First-principles data

Within DFT (PBEsol), Hg3MgSeTe3 [No. 8] is found to have a Debye temperature (elastic) of 140.6 K.

aluminium antimonide [No. 194] was studied in hybrid DFT (HSE06) (remark: doubtful), where its D(E) averaged from about 0.2 eV below to about 0.2 eV above EF equals 0.268 states/eV per atom.

Within DFT (PBEsol), CHf6NO [No. 149] is found to have a D(E) averaged from about 0.2 eV below to about 0.2 eV above EF of 0.646 states/eV per atom.

the Nb-W-Al compound Nb2W3Al [No. 166] was studied in hybrid DFT (HSE06), where its D(E) averaged from about 0.2 eV below to about 0.2 eV above EF equals 0.440 states/eV per atom.

Within B3LYP, nickel cyanamide [No. 187] (at p = 8 GPa) is found to have a largest on-site spin moment of 1.477 μ_B.

Within DFT (PBEsol), the hafnium niobium nitride HfNbN2 [No. 164] is found to have a volume per atom of 10.9 Å³/atom.

AgAsAuO8PSr2 [No. 38] was studied in MACE-MPA-0 (machine-learned potential), where its bulk modulus equals 81 GPa.

Within HISS, CdPb2S2Se [No. 15] is found to have a calculated band gap of 1.31 eV.

GaAl3AsSb3 [P3m1] was studied in DFT (r2SCAN), where its calculated band gap equals 0.00 eV.

Within DFT (r2SCAN), the Ba-Sr-La-Ca compound Ba2SrLa3Ca6 [No. 107] is found to have a volume per atom of 46.0 Å³/atom.

the indium vanadium nickel selenide In3V2NiSe6 [No. 189] was studied in r2SCAN+SOC, where its net magnetic moment μ equals 0.30 Bohr magnetons per atom.

Hf3ZrV2N6 [P-6m2] was studied in DFT (PBEsol), where its bulk modulus equals 283 GPa.